Relaxed structures from a DFT study of N on O's site next to Sn on Ga's site in Ga2O3 (C2/m); on the Ga site with 6 O at a mean 2.00 Å and the O site with 3 Ga at a mean 1.87 Å

They can include metastable forms, forms that only their symmetry keeps from distorting, and reference structures, such as a clean host or a free molecule. Many lattices were held, and may come from another functional. Learned potentials proposed many of the starting structures, and made any amorphous part.

A supercell with the defect (67 Ga, 1 N, 101 O and 1 Sn atoms, charge +1, net moment 1 μB), relaxed in HSE06:
170
Lattice="-3.3507 -4.5598 -11.2842 -1.3888 -12.1593 5.641 -10.8679 6.0797 -5.6454" pbc="T T T"
Ga -13.519 1.518 -15.266
O -13.05 -4.566 -13.496
O -13.069 -1.52 -13.495
O -13.055 1.525 -13.495
Ga -10.173 -3.053 -12.952
Ga -10.173 -0.029 -12.954
O -9.185 -4.57 -12.657
O -9.18 -1.539 -12.66
Ga -13.405 -6.08 -12.338
Ga -13.39 -3.045 -12.341
Ga -13.39 0.004 -12.336
O -11.511 -3.042 -11.654
O -11.511 -0.004 -11.654
O -11.51 -6.091 -11.644
O -5.387 -4.567 -11.647
O -13.577 -7.602 -10.926
O -7.44 -6.085 -10.93
O -13.567 -4.56 -10.934
O -7.439 -3.047 -10.925
O -13.564 -1.518 -10.931
Ga -11.689 -10.654 -10.252
Ga -11.686 -4.545 -10.253
Ga -11.702 -7.599 -10.241
Ga -5.547 -6.08 -10.24
Ga -5.549 -3.047 -10.236
Ga -11.68 -1.513 -10.242
Ga -11.688 1.521 -10.239
O -3.638 -6.083 -9.916
O -9.776 -4.544 -9.917
O -9.77 -1.511 -9.918
O -9.768 1.52 -9.927
O -9.784 -7.6 -9.796
Ga -8.787 -9.144 -9.667
Ga -8.788 -6.057 -9.668
Ga -8.78 -3.026 -9.632
Ga -8.781 0.003 -9.624
O -12.029 -12.168 -9.085
O -12.052 -9.139 -9.103
O -5.901 -7.6 -9.075
O -12.054 -6.059 -9.103
O -5.895 -4.565 -9.08
O -12.028 -3.029 -9.085
O -5.896 -1.526 -9.08
O -12.026 0.008 -9.083
O -11.998 3.051 -9.083
O -8.316 -12.193 -7.859
O -8.291 -9.196 -7.884
O -8.293 -6.002 -7.885
O -8.319 -3.005 -7.857
O -8.318 0.019 -7.854
Ga -5.436 -13.679 -7.306
Ga -5.436 -10.645 -7.307
Ga -11.644 -9.187 -7.326
Ga -5.357 -7.601 -7.33
Ga -11.646 -6.011 -7.325
Ga -5.442 -4.559 -7.306
Ga -11.572 -3.01 -7.311
Ga -5.447 -1.52 -7.306
Ga -11.569 0.015 -7.309
Ga -11.566 3.046 -7.303
O -4.448 -12.162 -7.016
O -10.578 -10.662 -7.029
O -4.432 -9.136 -7.014
N -10.668 -7.599 -7.028
O -4.433 -6.064 -7.014
O -10.583 -4.535 -7.028
O -4.46 -3.039 -7.011
O -10.576 -1.5 -7.02
O -10.576 1.53 -7.02
O -10.57 4.564 -7.042
Ga -8.659 -13.71 -6.694
Ga -8.666 -10.717 -6.689
Sn -8.644 -7.599 -6.681
Ga -8.672 -4.48 -6.689
Ga -2.557 -3.041 -6.687
Ga -8.668 -1.488 -6.693
Ga -8.668 1.53 -6.689
O -6.774 -13.685 -6.006
O -6.775 -10.641 -6.003
O -12.935 -9.14 -6
O -6.71 -7.6 -6.012
O -12.938 -6.055 -5.999
O -6.781 -4.56 -6.002
O -6.781 -1.516 -6.004
O -6.781 1.525 -6.005
O -8.828 -12.166 -5.282
O -8.81 -9.147 -5.255
O -8.812 -6.051 -5.253
O -2.705 -4.561 -5.278
O -8.834 -3.032 -5.281
O -2.712 -1.519 -5.275
O -8.833 0.005 -5.283
O -8.831 3.042 -5.288
Ga -6.931 -12.176 -4.593
Ga -6.895 -9.156 -4.552
Ga -13.087 -7.596 -4.606
Ga -6.9 -6.045 -4.552
Ga -6.938 -3.025 -4.596
Ga -6.947 0.003 -4.593
Ga -6.944 3.034 -4.596
O -11.121 -7.595 -4.408
O -5.029 -15.203 -4.269
O -5.024 -12.162 -4.267
O -5.005 -9.126 -4.268
O -5.011 -6.08 -4.266
O -11.16 -4.551 -4.284
O -5.033 -3.041 -4.262
O -11.16 -1.515 -4.275
O -5.038 0 -4.269
O -11.158 1.523 -4.27
Ga -4.043 -13.685 -3.974
Ga -4.021 -10.652 -3.978
Ga -10.188 -9.126 -3.968
Ga -4.02 -7.602 -3.98
Ga -10.191 -6.063 -3.966
Ga -4.032 -4.554 -3.979
Ga -10.176 -3.031 -3.979
Ga -4.051 -1.518 -3.98
Ga -10.171 0.002 -3.982
Ga -10.164 3.039 -3.987
O -7.263 -7.6 -3.453
O -7.278 -10.655 -3.427
O -7.277 -4.543 -3.426
O -7.286 -1.52 -3.436
O -7.291 1.518 -3.437
O -3.586 -13.68 -2.2
O -3.579 -10.643 -2.202
O -9.715 -9.106 -2.213
O -3.578 -7.6 -2.206
O -9.714 -6.081 -2.212
O -3.579 -4.557 -2.207
O -9.711 -3.042 -2.209
O -3.58 -1.526 -2.211
O -3.574 1.503 -2.212
Ga -6.826 -10.641 -1.65
Ga -6.824 -7.597 -1.664
Ga -6.824 -4.554 -1.652
Ga -6.829 -1.524 -1.665
O -5.846 -12.163 -1.369
O -5.839 -9.118 -1.384
O -5.837 -6.076 -1.381
O -11.966 -4.56 -1.38
O -5.842 -3.038 -1.329
Ga -3.922 -6.083 -1.055
Ga -3.919 -3.041 -1.057
Ga -3.922 -0.009 -1.056
Ga -3.946 -12.158 -1.043
Ga -3.927 -9.12 -1.048
Ga -10.057 -7.595 -1.041
Ga -10.059 -4.556 -1.047
O -2.039 -9.112 -0.365
O -8.166 -7.598 -0.373
O -2.038 -6.072 -0.364
O -8.163 -4.556 -0.36
O -2.036 -3.038 -0.361
O -4.104 -10.63 0.364
O -4.093 -7.595 0.358
O -10.226 -6.085 0.35
O -4.092 -4.556 0.354
Ga -2.215 -10.631 1.049
Ga -2.203 -7.597 1.046
Ga -2.197 -4.563 1.044
O -6.425 -9.125 1.367
O -6.426 -6.094 1.364
Ga -5.439 -10.642 1.66
Ga -5.431 -7.613 1.652
O -2.519 -12.164 2.202
O -2.545 -9.116 2.205
O -2.544 -6.078 2.204
Ga -2.088 -12.156 3.983
